formula  space group  case  method  remark  result
GaAl₂P₃  Imm2  -  revM06  -  theoretical VBM–CBM gap 3.48 eV
Rb2TeO3  P321  +0.75% biaxial strain in the (0001) plane  HSE06  -  cell parameter a 6.615 Å; unit cell dimension c 7.560 Å; theoretical density 4.017 g/cm³; average nearest-neighbor distance ⟨dNN⟩ 2.224 Å; shortest bond length from Rb to its first coordination sphere 2.868 Å; maximum first-shell Rb–neighbour separation r_max 3.214 Å
Pb₆SeSTe₄  C2/m  -  HISS  -  V/N 31.9 Å³ per atom
Na₃Ag₃Sb₂  R3̄m  +2% uniaxial strain along [0001], other dimensions held  vdW-DF2  -  theoretical VBM–CBM gap 0.53 eV
TlAuI₂  C2/m  -1% uniaxial strain along [001]  PBEsol  -  min. optical phonon freq. at Γ (imag. as negative) 26.78 cm^-1; one-third of the trace of the high-frequency dielectric tensor 6.677; long-wavelength refractive index n∞ averaged over polarisation directions 2.584
Ti₃WC₃N  R3m  -  rMS-RPBEl  doubtful: it includes the strain energy of another functional's geometry  formation energy per atom -0.86 eV/atom
Mn₂CoSn  F4̄3m  +2% biaxial strain in the (111) plane, other dimensions held  HSE06  doubtful: the run may have ended in a false, metastable or unconverged electronic or spin state  spin polarisation in the vicinity of the Fermi level -65.32 %; highest spin moment of any atom 4.104 Bohr magnetons
Mg₆GaSn  P4/mmm  -  rMS-RPBEl  -  formation energy per atom -0.12 eV/atom
PdSn₂  Fm3̄m  -  r2SCAN  -  cell parameter a 6.488 Å; theoretical density 8.364 g/cm³; average nearest-neighbor distance ⟨dNN⟩ 2.809 Å; mean nearest-neighbour (NN) distance of tin for a coordination number of 4 2.809 Å
RuAl₂  Fddd  -1.5% uniaxial strain along [010]  LDA  without LO-TO splitting  highest optical phonon frequency at Γ 473 cm^-1
RuGa2Al6  P-62m  -  PET-OMat-S (machine-learned potential)  without LO-TO splitting  highest optical phonon frequency at Γ 315 cm^-1
tetradymite-type Bi2Te2Se  R-3m  -  HSE06+D3(BJ)  -  min. optical phonon freq. at Γ (imag. as negative) 42.18 cm^-1
SnBeSeTe  P6₃mc  -  M06-SX  -  theoretical VBM–CBM gap 0.76 eV
PdSi (palladium monosilicide)  P4/nmm  -  AM05  -  min. optical phonon freq. at Γ (imag. as negative) 138.0 cm^-1
Ba₂ZnO₂Br₂  C2/m  -  r2SCAN  -  V/N 25.1 Å³ per atom
CaZnOTe  P6₃mc  -  PBEsol  -  reciprocal of the direction-averaged inverse hole effective mass 0.297 m_0; VRH shear modulus G 26.79 GPa; E_Hill 69.14 GPa; elastic stiffness coefficient c11 107.7 GPa; elastic stiffness coefficient c12 47.20 GPa
RuPd3  Pm-3m  -  BEEF-vdW  -  min. optical phonon freq. at Γ (imag. as negative) 147.2 cm^-1
MgGdCu₂  Fm3̄m  -  PBEsol+SOC  -  density of states N(E) averaged over approximately EF ± 0.2 eV 0.764 states/eV per atom; highest spin moment of any atom 6.823 Bohr magnetons; maximum absolute local orbital moment 0.034 Bohr magnetons
ordered Y₂Se₀.₅S₂.₅  Cm  -  r2SCAN  -  one-third of the trace of the high-frequency dielectric tensor 5.561; long-wavelength refractive index n∞ averaged over polarisation directions 2.358
SrNi₂Zn₃  P6/mmm  -  LAK  -  density of states N(E) averaged over approximately EF ± 0.2 eV 0.529 states/eV per atom
SrAgPt₂Sn  I4̄m2  -  GAM  -  min. optical phonon freq. at Γ (imag. as negative) 62.07 cm^-1
ordered GeS₀.₂Te₀.₈  C2/m  -  optB88-vdW  -  theoretical direct band gap 0.323 eV
gamma-indium monoselenide  -  +1.5% uniaxial strain along [1-100]  r2SCAN+D3(BJ)  -  mean transverse strain ε_trans -0.419 %
AuCuHgGeS₄  I4̄  -  LDA  -  formation energy per atom -0.30 eV/atom
W2Re  Cmmm  -  PET-OMat-S (machine-learned potential)  -  V/N 15.8 Å³ per atom
Zr3TiS8  R-3m  -  SevenNet-0 (machine-learned potential)  -  V/N 22.9 Å³ per atom
Ti₄PdHg  P4/mmm  -  TM  -  formation energy per atom -0.28 eV/atom
Sc₂ZrMg  Pmmm  -  WC  -  average vF 2.125 10⁵ m/s
ordered WSe₀.₅STe₀.₅  P1  -  SevenNet-0+D3(BJ) (machine-learned potential)  -  bulk modulus K 50 GPa
Au2AgGa  I4/mmm  -  LDA  -  theoretical VBM–CBM gap 0.00 eV
Ti₄Ni₃Cu  Pmmm  -  PBEsol  -  formation energy per atom -0.29 eV/atom
Pb₃SnS₄  R3̄m  -1.2% biaxial strain in the (0001) plane  SevenNet-0 (machine-learned potential)  -  elastic strain energy 1.401 meV atom⁻¹; half-trace of the in-plane stress tensor (compression negative) -0.701 GPa